Q: What does PBE+D3(BJ) give for HfZrS3Se [Pm]?
A: The softest optical mode frequency at q = 0 (negative if unstable) is 64.96 cm^-1.

Task: estimate the r²SCAN result for Al2As3In4P2Sb [P1].
Answer: mass per unit volume 4.815 g/cc, mean nearest-neighbor separation 2.494 Å, a 6.909 Å, unit-cell parameter b 7.280 Å, unit-cell parameter c 7.288 Å and mean Al–neighbor distance (4 nearest neighbors) 2.457 Å

Q: What does revTPSS give for Ni substituting for Cu in RuCu2Al6 [P-3m1] (1 in 8)?
A: The D(E) averaged from about 0.4 eV below to about 0.4 eV above EF is 0.389 states/eV per atom.

Q: What does RPBE+D3 give for NaLiH8N6C6O8 [P1] (remark: doubtful: it includes the strain energy of another functional's geometry)?
A: The ΔE_mix vs. P-1 NaH4N3C3O4 and P-1 LiH4N3C3O4 is 2.679 meV/atom.

Task: estimate the MACE-MPA-0+D3(BJ) (machine-learned potential) result for O8Sn3Zr [I-42m].
Answer: atomic volume 12 Å^3/atom

Task: estimate the GGA-PBE result for a slab cut parallel to the (110) plane of HgSr (t ≈ 8 Å, outermost Sr atoms replaced with Lu).
Answer: electron work function 3.4 eV

Task: estimate the PBE+D3(BJ) result for a nanosheet of BiSbTe3 [P21/m] (thickness 1 layer).
Answer: ionisation energy 5.1 eV

Q: What does PET-MAD-S 1.6 (machine-learned potential) give for Al2In2K3Na [P-4m2]?
A: The atomic volume is 28 Å^3/atom.

Q: What does GGA-PBEsol give for the CaMgO2(10-10) surface [R-3m] (d_slab = 3.7 Å)?
A: The E_vac − E_CBM is 1.9 eV.

Q: What does GGA-PBE give for a P_S center in a sheet of SSeW (1 out of 12)?
A: The total spin magnetic moment of the cell is 1 μB and the highest spin moment of any atom is 0.373 μB.

Task: estimate the r²SCAN result for a neutral H_i center in O2Si [Pna21] (24-atom host supercell).
Answer: total spin magnetic moment of the cell 1 μB and highest spin moment of any atom 0.380 μB

Q: What does r²SCAN give for the (100) surface of SnGeSi [Imm2] (8.2 Å film, hydrogen-capped)?
A: The E_vac − E_CBM is 3.5 eV.

Task: estimate the GGA-PBEsol result for a Co_Fe center in C15 Fe2Zr (1 out of 16).
Answer: D(E) averaged from about 0.4 eV below to about 0.4 eV above EF 0.944 states/eV per atom, spin polarisation in the vicinity of the Fermi level -18.75 %, total spin magnetic moment of the cell 23.81 μB and highest spin moment of any atom 1.827 μB

Task: estimate the GGA-PBE result for the BiBrCdS2(110) surface [C2/m] (d_slab = 7.8 Å).
Answer: ionisation energy 6.2 eV

Q: What does HSE06@PBE give for PS3Sn [R-3]?
A: The calculated E_gap is 2.1 eV.

Q: What does r2SCAN+D4 give for a nanosheet of GaInSe2 [P63mc] (layer count 2) (remark: doubtful)?
A: The ionisation energy is 6.1 eV.